Computed values

r2SCAN run on ScTi5 (P-62m) finished: interband ε2 (0.5 eV) = 47, interband ε2 (0.75 eV) = 53, interband ε2 (1 eV) = 36, interband ε2 (1.25 eV) = 30, interband ε2 (1.5 eV) = 28, interband ε2 (2 eV) = 28
r2SCAN run on Pd₅Ga₃ (Cmmm, #65) finished: interband ε2 (3 eV) = 10, interband ε2 (5 eV) = 7.2